Within PBEsol on HSE06 geometries, the (Zn_Al–v_N) defect complex in wurtzite aluminum nitride [P6_3mc] (charge -1, spin 1/2, about Cs symmetry, nucleus: Al with 4 N at 1.87 to 1.90 Å, 5.9 Å from the atom with the most spin, mean of 2 alike) (remark: the isotropic part lacks core polarization) is found to have an isotropic ²⁷Al hyperfine coupling a of 13.6 MHz and an axial ²⁷Al hyperfine coupling b (A∥ = a + 2b) of 1.22 MHz.